Computed values

| Formula | Symmetry | Method | Lowest optical phonon at the zone centre (negative if imaginary) [cm⁻¹] |
|---|---|---|---|
| InGaAlSb3 | P3m1 | PET-OMat-S (machine-learned potential) | 31.82 |
| antifluorite Na2Se | - | DFT (PBEsol) | 158.5 |
| SnZnO2 | P4mm | DFT-LDA | 153.9 |
| cubic perovskite YAlO3 | - | DFT (PBEsol) | -87.97 |